1. trigonal niobium indium nitride Nb2InN (P-3m1, No. 164): DFT (r2SCAN) cell volume per atom 15.9 Å3/atom
2. TaV26N27 (P-6m2): DFT (r2SCAN) cell volume per atom 8.6 Å3/atom
3. orthorhombic scandium indium telluride Sc2InTe4 (Cmcm, No. 63): r2SCAN+rVV10 cell volume per atom 29.4 Å3/atom
4. Na3TaO4 (P4122): DFT (r2SCAN) cell volume per atom 12.0 Å3/atom